Computed values

Crystal & Symmetry & Case & Method & Incompressibility [GPa] & experiment \\
\hline
Fe2Co3Mn4 & No. 12 & - & SevenNet-0 (machine-learned potential) & 207 & - \\
MnFe4Ni3 & No. 5 & - & MEAM (force field) & 168 & - \\
Cs3NbO8 & No. 121 & cell parameters taken from Rb3NbO8 & MACE-MPA-0 (machine-learned potential) & 56 & - \\
cubic CsPbCl3 & Pm-3m & - & r²SCAN & 25 & bulk modulus 20.5 GPa (cubic perovskite, 323 K, adiabatic, from single-crystal constants, pulse ultrasonic elastic constants) \\
Sr4PbO5 & I4/mmm & - & SevenNet-l3i5 (machine-learned potential) & 80 & - \\
Fr4ZnP2 & No. 166 & - & r²SCAN & 14 & - \\
C28H26Pb2 & No. 2 & - & SevenNet-0+D3(BJ) (machine-learned potential) & 10 & - \\
KB6 & Pm-3m & - & GGA-PBEsol & 138 & - \\